free-standing (100) slab of monoclinic (P21/c) Hf0.5Zr0.5O2 with 6 cation layers, alternating Hf and Zr planes, 1 HCl adsorbed per 27 Å² cell on each surface
functional: r2SCAN+rVV10
remark: not checked against measurements; sensitive to the arrangement of H
⟨d_bond⟩ in cation layer 1 from the higher-E_vac face: 2.139 angstrom
⟨d_bond⟩ in cation layer 2 from the higher-E_vac face: 2.133 angstrom
⟨d_bond⟩ in cation layer 3 from the higher-E_vac face: 2.135 angstrom
⟨d_bond⟩ in cation layer 4 from the higher-E_vac face: 2.134 angstrom
⟨d_bond⟩ in cation layer 5 from the higher-E_vac face: 2.133 angstrom
⟨d_bond⟩ in cation layer 6 from the higher-E_vac face: 2.142 angstrom

B20 CoSi [P213], Sn on Si's site
functional: DFT-r2SCAN
remark: not checked against measurements
defect relaxation volume: 9.9 Å³
slope of the defect formation energy versus biaxial strain in the (001) plane (tensile positive): -187 meV/%
strain derivative of the defect formation energy under uniaxial tension along [100]: -68 meV/%

amorphous InGaZnO_x (In/Ga/Zn molar ratio 1/2/1), O atom (bonded to 1 In, 1 Ga and 2 Zn; 2.78 Å from the defect) at an O vacancy holding one H (charge -1; as H on metal; the missing O was bonded to 3 Ga; nearest metals Ga at 1.4 Å, Zn at 2.0 Å, Ga at 2.3 Å, Zn at 3.0 Å and Ga at 3.2 Å)
functional: DFT-r2SCAN
remark: such values missed their lab check; a learned potential made the glass; metals trap two of the electrons, and in HSE06 such forms are almost never as stable as charge +1
¹⁷O quadrupole coupling constant (C_Q): -3.19 MHz
asymmetry η_Q of the quadrupole coupling tensor: 0.26

antipolar orthorhombic (Pbca) Hf0.5Zr0.5O2 with Pb on 3.12% of the cation sites and compensating vacancies on 1.56% of the O sites, stress-free, one quasi-random Zr16Hf15PbO63 cell
functional: HSE06 on r2SCAN+rVV10 geometries
remark: not checked against measurements
total energy difference with respect to the polar Pca2_1 polymorph: -6.9 meV per formula unit

H_Se defect in a free-standing InSe monolayer
functional: r2SCAN+rVV10 with spin–orbit coupling
remark: such values missed their lab check
E(+/0) - E_VBM: 1.08 eV
E_CBM - E(+/0): 0.96 eV
charge-state transition energy E(+1/0) on the absolute vacuum scale: -5.16 eV
E(0/-) - E_VBM: 1.46 eV
E_CBM - E(0/-): 0.59 eV
charge-state transition energy E(0/-1) on the absolute vacuum scale: -4.78 eV

bare Cu2O(111), ordered monolayer of the thiol C11H24S (R-SH → RS* + H*, R = undecyl, H* on a surface anion), 4.84 molecules per nm², 3 per cell
functional: BEEF-vdW on rev-vdW-DF2 geometries
remark: not checked against measurements; a non-stoichiometric surface may be more stable; the molecules pull a cation off the surface, and may etch it
ΔE_rxn per molecule (vs uncoated surface + gas, negative if favourable): -2.11 eV

gaseous CH3, name: methyl radical
functional: r2SCAN-D4//ωB97X-D3(BJ)
remark: this method's mean absolute error is over its lab check's limit
AEA: -0.13 eV

amorphous Nb2O5 with one added Ru atom, Fermi level at the middle of the band gap
functional: PBEsol on r2SCAN geometries
remark: not checked against measurements; a learned potential made the glass
lowest-energy charge state: 3 e

bare m-ZrO2(-111) surface, C atom (in C2H3O2; bonded to 2 O and C) of reacted acetic acid (split into C2H3O2 (on Zr) and H (on O)), θ = 0.75 nm⁻²
functional: r2SCAN ΔSCF on r2SCAN+rVV10 geometries
remark: not checked against measurements; other products may be lower
C 1s chemical shift in the initial-state approximation, referenced to carbon bonded to 2 O and one C in the free AcOH molecule: 0.66 eV

aqueous cleavage of the Si-O bond of Si(CH(CH3)2)(OH)2-OSiH3 (a cluster model of a low-k film or a silane's monolayer) by acid hydrolysis with H3O⁺, with 3 extra explicit water molecules and 1 M etchant, via an associative route
functional: PBE0-D3(BJ)/SMD//B3LYP-D4
remark: this method missed its lab check; in ωB97M-V/SMD it lies below a neighboring minimum, so is no barrier from that side; probably too high, as the hydronium must stay beside the bond
ΔG_TS1 vs. isolated reactants (Si–O bond making plus 2 H transfers, T = 25 °C): 94.4 kJ mol⁻¹
ΔG(TS2, Si–O cleavage + H transfer) vs. separated reactants at 25 °C: 91.6 kJ mol⁻¹

H_i near the o-Hf0.5Zr0.5O2(100)/a-SiO2 interface, host a-SiO2, depth from interface 2: 2.8 Å, bonded neighbors: 1 O at q = +1, 1 Si and 1 Zr at q = -1
functional: DFT-HSE06
remark: one site in one model; a metastable level; its depth differs with its charge; this method missed its lab check; includes rebonding
vertical level above valence band of orthorhombic Hf0.5Zr0.5O2 (charge -1 to 0): 0.08 eV
energy gained by relaxing the defect in charge state 0 from the geometry of charge state -1: 2.26 eV
mass-weighted atomic displacement on charge capture or emission, ΔQ (0/-1): 5.0 amu^½ Å

N on O's site in amorphous In-Ga oxide (In:Ga = 1:5), at an O site originally bonded to Ga at 1.85 Å, Ga at 1.90 Å, Ga at 1.91 Å
functional: DD-PBE0
remark: a learned potential made the glass; not checked against measurements, and a related check on crystals missed; one site in one model
E_CBM - E(+/-): 2.15 eV
E(+/-) - E_VBM: 2.31 eV

Cr at the symmetric [1-210] tilt grain boundary with (10-12) boundary plane in hcp Ru, solute on the roomiest Ru site, 0.69 nm² of boundary per solute atom
functional: DFT-r2SCAN
remark: this method missed its lab check
E_seg relative to a substitutional site in bulk Ru (negative if bound): -0.03 eV

wurtzite BeO [P63mc, #186], zinc substitutional on beryllium (ZnBe), q = -2, defect density 1×10²⁰ cm⁻³, without phonon-carrier scattering, orientational average
functional: HSE06 (partly with r2SCAN force constants) + T-matrix and Boltzmann transport
remark: the same calculation in r2SCAN missed its lab check on dopants that give free carriers; the defect's scattering is probably a little low
lattice thermal conductivity κ_L at 300 K including only the force-constant perturbation of the defect: 134 W m-1 K-1

I/TiN(100) adlayer system with atomic I on the mixed N/Ti termination, cell cross-section 1.07 nm^2
functional: optB88-vdW//rev-vdW-DF2
remark: not checked against measurements
mean formation energy per adsorbate at 0.9 per nm², against I2(g): -1.95 eV
mean formation energy per adsorbate at 1.9 per nm², against I2(g): -1.85 eV
mean formation energy per adsorbate at 2.8 per nm², against I2(g): -1.77 eV
mean formation energy per adsorbate at 3.7 per nm², against I2(g): -1.72 eV
mean formation energy per adsorbate at 4.7 per nm², against I2(g): -1.65 eV
mean formation energy per adsorbate at 5.6 per nm², against I2(g): -1.60 eV

BHOH adsorbed on the Mo(111) surface
functional: rev-vdW-DF2
remark: this method missed its lab check
formation energy taking BH3(g), H2O(g) and H2(g) as reference states: -2.99 eV

rhombohedral ordered Na0.5Li2.5Sn2 [R3m, #160], crystal structure from r2SCAN
functional: LAK + Boltzmann transport with a constant mean free path
remark: not checked against measurements
transverse ordinary magnetoresistance Δρ/ρ_0 (three-axis mean, B × mean free path = 100 T·nm): 2.5 %
transverse ordinary magnetoresistance Δρ/ρ_0 (three-axis mean, B × mean free path = 1000 T·nm): 58 %
longitudinal orbital magnetoresistance Δρ/ρ at Bℓ = 100 T nm, averaged over three axes: 1.3 %
longitudinal orbital magnetoresistance Δρ/ρ at Bℓ = 1000 T nm, averaged over three axes: 24 %

the gas-phase dissociation Ir(O2CH)3⁺ → Ir(O2CH)2⁺ + O2CH
functional: ωB97M-V//ωB97X-D3(BJ)
remark: not checked against measurements
D(0 K): 3.30 eV

Si [Fd-3m, #227], ordered alloy with In substituting for 1 of 16 Si atoms, F-43m Si15In simulation cell, zero net charge
functional: DFT-PBEsol
mean lattice parameter ⟨a⟩ (host-cell basis): 5.501 angstrom

zinc blende Al0.67Sc0.33N with Si on 18.8% of the cation sites and compensating vacancies on 6.25% of the cation sites, stress-free, one quasi-random Al20Sc16Si9N48 cell
functional: r2SCAN+rVV10
average volume per cation: 22.64 Å³

outward migration of nitrogen at Cu(100), 1.7 N/nm², most stable site at 2.15–4.3 Å depth → most stable site at depth ≤ 2.15 Å
functional: r2SCAN+rVV10 on rescaled rev-vdW-DF2 geometries
overall classical barrier height (ZPE excluded): 1.00 eV

the first intermediate in the aqueous cleavage of the Ge-Cl bond of Ge(OH)3-Cl by H3PO4, 3 further explicit waters, etchant at 1 mol/L, associative path; at this point: adduct
functional: ωB97M-V/SMD//B3LYP-D4
Ge–Cl(leaving group) Wiberg bond index: 0.59
IAO net charge q(Ge) of the central atom: 1.62 e
leaving Cl atom charge (IAO): -0.52 e

gaseous Si(vinyl)2, name: divinylsilicon
functional: binary-encounter-Bethe (BEB) theory on Hartree-Fock orbitals with an ωB97M-V threshold
remark: not checked against measurements
rate coefficient for ionization by electron impact (Maxwell–Boltzmann distribution, k_BT_e = 2 eV): 8e-16 m³/s
rate coefficient for ionization by electron impact (Maxwell–Boltzmann distribution, k_BT_e = 3 eV): 4.9e-15 m³/s
rate coefficient for ionization by electron impact (Maxwell–Boltzmann distribution, k_BT_e = 5 eV): 2.5e-14 m³/s
rate coefficient for ionization by electron impact (Maxwell–Boltzmann distribution, k_BT_e = 10 eV): 1.1e-13 m³/s

quartz (SiO2) [P3221, #154], defect pair of fluorine in an interstitial position and an arsenic substitutional on silicon (F_i–As_Si), charge +1, spin 1/2, about C1 symmetry, nucleus: Si with 4 O at 1.59 to 1.65 Å, 2.88 Å from the atom with the most spin
functional: DFT-HSE06
remark: the isotropic part lacks core polarization
isotropic hyperfine interaction with the ²⁹Si nucleus: 12.4 MHz
anisotropic HF interaction constant b for ²⁹Si (defined by A∥ = a + 2b): 0.69 MHz

the reaction AlH(CH3)2* + TiI4* → AlH(CH3)2I* + TiI3* on Al-terminated γ-TiAl(110)
functional: RPBE//rev-vdW-DF2
remark: this method puts whole depositions too far uphill; may include the slab's own magnetism; an adsorbed state has a lower form, perhaps behind a barrier; an adsorbate has partly split
reaction energy E_rxn, non-interacting separate adsorbates: -0.78 eV

Au adatom on the Se side of free-standing monolayer Janus 2H-MoSSe
functional: DFT-HSE06
remark: not checked against measurements
formation energy of the neutral defect relative to bulk fcc Au: 2.47 eV

the reaction Ir(EtCp)(chd)(g) + 3/2 HCHO(g) → Ir(s) + C6H6(g) + 7/2 C2H4(g) + 3/2 CO(g), chd: 1,3-cyclohexadiene
functional: RPBE//rev-vdW-DF2
remark: this method missed its lab check, putting depositions too far uphill
reaction energy (electronic): 0.14 eV
reaction Gibbs energy at 200 °C with all gaseous species at partial pressures of 1 bar: -2.86 eV
reaction Gibbs energy at 300 °C with all gaseous species at partial pressures of 1 bar: -3.43 eV
reaction Gibbs energy at 400 °C with all gaseous species at partial pressures of 1 bar: -4.00 eV

loss of Br⁻ from SiCl3Br on gas-phase electron attachment to leave neutral SiCl3
functional: ωB97M-V//ωB97X-D3(BJ)
remark: not checked against measurements
E_th (thermochemical, 0 K): 0.68 eV

polar orthorhombic (Pca21) ZrO2 with Ti on 9.38% of the cation sites, stress-free, one quasi-random Zr29Ti3O64 cell, uniform polarization reversal with the polar and spacer layers swapping roles
functional: HSE06 on r2SCAN+rVV10 geometries
remark: the band's highest image may be no saddle; another path to the same state is lower
calculated electronic band gap (at the transition state): 5.23 eV

wurtzite GaN with 33.3% Sc on the cation sublattice, single-domain (0001) epitaxial film, +2% biaxial strain, alloy modeled by one Ga32Sc16N48 SQS
functional: DFT-r2SCAN
remark: not checked against measurements
piezoelectric coefficient e33: 2.34 C/m2
piezoelectric coefficient e31: -0.41 C/m2
piezoelectric coefficient e15: -0.12 C/m2
e31,eff of a substrate-clamped thin film: -1.80 C/m2

about 5 Å of melt-quenched TiN sandwiched between fcc Ir(111) contacts, most stable of 3 small sampled cells, bottom-to-top order, close-packed rows aligned, the two electrodes aligned
functional: LAK + Landauer transport
remark: the same calculation in r2SCAN missed its lab check on sharp joins of pure metals; a learned potential made the glass; the film has reacted with the leads
RA product: 3.75 fΩ m²
average reflection probability R: 87.5 %
ballistic Landauer conductance per unit area: 0.2334 ×10¹⁵ S/m²

amorphous InGaZnO4 generated with a cooling rate of 3 K/ps, In atom (with a share of the trapped electrons; neighbours O at 2.09, 2.11, 2.14 and 2.33 Å; nearest metal Ga at 2.63 Å; 1.98 Å from the defect) at an O vacancy holding one H (charge -1; as H on metal; the missing O was bonded to 2 In, 1 Ga and 1 Zn; nearest metals Zn at 1.7 Å, Ga at 1.7 Å, In at 2.0 Å, In at 2.3 Å and Zn at 3.2 Å)
functional: r2SCAN ΔSCF
remark: not checked against measurements; a learned potential made the glass; it may ionize in a larger cell; metals trap two of the electrons, and in HSE06 such forms are almost never as stable as charge +1; without the cell's charged background, about 0.2 eV higher per unit of positive charge
core-electron binding energy shift ΔCEBE of In 3d from the In mean in the defect-free film: -0.50 eV